{"formula": "gas-phase ion-pair formation e⁻ + IrCp(C2Me2)(CO) → IrCp(CO)⁻ + MeC≡CMe⁺ + e⁻", "case": "C2Me2: 2-butyne", "xc": "ωB97M-V//ωB97X-D3(BJ)", "remark": "not checked against measurements", "0 K thermochemical threshold energy [eV]": 10.16}
{"formula": "substitutional F on the Se sublattice next to an adjacent V_Se in the same Se sublayer of unsupported monolayer 2H-WSe2", "xc": "rev-vdW-DF2", "remark": "the same atoms are lower as another defect; not checked against measurements", "E_bind (energy released on pairing) for neutral pair from neutral constituents [eV]": 0.17}